crystal, space group, method, net moment [μB/atom]
Sr₂Fe₃O₅, Cmmm, BEEF-vdW, 1.0